{"formula": "(100) BaZr2O5 surface", "sg": "Pnma, No. 62", "xc": "DFT (r2SCAN)", "ionization energy [eV]": 4.91}
{"formula": "(010) ZnAuGaS3 surface", "sg": "Cm, No. 8", "xc": "r2SCAN+rVV10", "ionization energy [eV]": 5.87}